DFT results

Crystal, Symmetry, Case, Method, Result
A15 Mo3Ir, -, -, vdW-DF-C09, electronic DOS in a window of about ±0.2 eV centered on the Fermi energy 1.169 states/eV per atom
pyrite platinum diphosphide, -, -, GGA-PBEsol, mh* (harmonic average over directions) 0.222 m_0; modulus of rigidity (Hill average) 125.2 GPa; Young's modulus (Voigt–Reuss–Hill average) 310.0 GPa; C11 430.9 GPa; C12 79.83 GPa
TiTaRu2, Fm-3m, at 3 GPa, GGA-PBE, mean Fermi velocity ⟨vF⟩ 3.464 10⁵ m/s
W4N3, I4/mmm, at 4 GPa, SCAN, electronic DOS in a window of about ±0.2 eV centered on the Fermi energy 0.681 states/eV per atom